DFT results

trigonal Zr₂Ta₃C₃N [P3m1] by r2SCAN meta-GGA => net moment 0.0 μB/atom